{"compound": "Pb₂SnTeO₄Br₂", "space_group": "Amm2, orthorhombic", "system": "(100) in-plane biaxial strain of -1.2%", "method": "HSE06", "electron effective mass [m_0]": 0.32}
{"compound": "C₄H₆", "space_group": "C2/m, monoclinic", "system": "-2.25% biaxial strain in (001), no Poisson relaxation", "method": "r²SCAN", "remark": "doubtful", "electron effective mass [m_0]": 0.99}
{"compound": "SnLi₁₀P₂S₁₂", "space_group": "P4₂mc, tetragonal", "method": "HSE12s", "electron effective mass [m_0]": 0.44}
{"compound": "MgAg₂I₄", "space_group": "Cmmm, orthorhombic", "method": "PBEsol", "electron effective mass [m_0]": 0.26}
{"compound": "C₈H₁₀N₂O₆", "space_group": "P1, triclinic", "system": "ε = +2.4% along [100], all other strain components zero", "method": "r2SCAN+D3(BJ)", "remark": "doubtful", "electron effective mass [m_0]": 5.15}
{"compound": "Na₆Si₂O₇", "space_group": "P2/c, monoclinic", "system": "(001) in-plane biaxial strain of +2%", "method": "PBEsol", "electron effective mass [m_0]": 0.46}
{"compound": "AlYGeO₅", "space_group": "Pbam, orthorhombic", "system": "under +1.12% shear between [100] and [001]", "method": "PBEsol", "electron effective mass [m_0]": 0.45}
{"compound": "HfPbO₃", "space_group": "Ima2, orthorhombic", "method": "PBEsol", "electron effective mass [m_0]": 0.44}
{"compound": "RbF₅", "space_group": "I4₁/amd, tetragonal", "method": "HLE17", "electron effective mass [m_0]": 0.56}
{"compound": "Be3N2", "space_group": "P63/mmc", "system": "+3% biaxial strain in the (0001) plane, other dimensions held", "method": "PBEsol", "electron effective mass [m_0]": 0.35}
{"compound": "Tl₂ScLuSe₄", "space_group": "P2/m, monoclinic", "method": "PBEsol", "remark": "doubtful", "electron effective mass [m_0]": 0.73}
{"compound": "C₂H₆N₁₀S₂", "space_group": "P-1, triclinic", "method": "HSE06+D3", "remark": "doubtful: two programs disagree under rVV10", "electron effective mass [m_0]": 2.63}
{"compound": "Co₈P₈Te₅Se₃", "space_group": "P1, triclinic", "system": "(001) in-plane biaxial strain of -1%", "method": "r²SCAN", "remark": "doubtful: the cell isn't fully relaxed", "electron effective mass [m_0]": 1.30}
{"compound": "Mg₄Cd₂S₅Se", "space_group": "P3m1, trigonal", "system": "under +1.5% shear between [11-20] and [0001]", "method": "MS0", "electron effective mass [m_0]": 0.29}
{"compound": "Al4InP2Sb3", "space_group": "Imm2", "system": "+1.5% uniaxial strain along [001]", "method": "vdW-DF2", "remark": "doubtful: the gap is so narrow that the bands may be inverted", "electron effective mass [m_0]": 0.05}
{"compound": "spinel Ga₂ZnO₄", "space_group": "Fd-3m, cubic", "system": "under uniaxial strain of -0.8% in the [001] direction", "method": "LDA", "electron effective mass [m_0]": 0.24}
{"compound": "C₁₂H₈AgN₅Se₃", "space_group": "C2, monoclinic", "method": "r2SCAN+D3(BJ)", "remark": "doubtful", "electron effective mass [m_0]": 0.73}
{"compound": "Rb₃SbO₄", "space_group": "Imm2, orthorhombic", "system": "at the lattice parameters of Cs₃SbO₄", "method": "SCAN", "electron effective mass [m_0]": 0.48}
{"compound": "InTaF6", "space_group": "R-3", "method": "PBEsol", "remark": "doubtful", "electron effective mass [m_0]": 3.28}
{"compound": "C₂₂H₁₈B₂", "space_group": "P2₁/c, monoclinic", "system": "2 GPa", "method": "r2SCAN+D4", "electron effective mass [m_0]": 1.60}
{"compound": "HgPb₅O₆", "space_group": "C2/m, monoclinic", "method": "PBEsol", "electron effective mass [m_0]": 0.18}
{"compound": "HgAgSI", "space_group": "Pmma, orthorhombic", "system": "+2.4% biaxial strain in (001), no Poisson relaxation", "method": "PBEsol", "remark": "doubtful: it relaxed to a cell whose proportions differ from the given one's by over 8%", "electron effective mass [m_0]": 0.27}
{"compound": "NaS", "space_group": "Cmce", "system": "+0.75% shear strain between [100] and [010]", "method": "r²SCAN", "remark": "doubtful: it relaxed to a cell whose proportions differ from the given one's by over 8%", "electron effective mass [m_0]": 0.64}
{"compound": "Li2Si3O7", "space_group": "Pbcm", "method": "HSE06", "electron effective mass [m_0]": 0.55}
{"compound": "CCl₃F₃Si", "space_group": "C2/m, monoclinic", "method": "r2SCAN+SOC", "remark": "doubtful", "electron effective mass [m_0]": 2.16}
{"compound": "MgCd3Te4", "space_group": "R3m", "method": "TASK", "electron effective mass [m_0]": 0.16}
{"compound": "cubic perovskite CaRbH₃", "system": "(001) in-plane biaxial strain of +0.8%", "method": "HSE06", "electron effective mass [m_0]": 0.49}
{"compound": "S", "space_group": "Pnnm", "system": "at 6 GPa", "method": "rev-vdW-DF2", "electron effective mass [m_0]": 0.39}
{"compound": "LiCsGeF₆", "space_group": "P312, trigonal", "method": "HSE06", "electron effective mass [m_0]": 0.60}
{"compound": "CsKCd2As2", "space_group": "P3m1", "method": "HSE06", "remark": "doubtful: the gap is so narrow that the bands may be inverted", "electron effective mass [m_0]": 0.05}
{"compound": "GaLaB₂O₆", "space_group": "R-3, rhombohedral", "method": "r²SCAN", "electron effective mass [m_0]": 1.68}
{"compound": "Cd₂PbSeTe₂", "space_group": "P3m1, trigonal", "system": "0.5 GPa", "method": "LDA", "remark": "doubtful: the result may owe much to the strain of another method's geometry", "electron effective mass [m_0]": 0.15}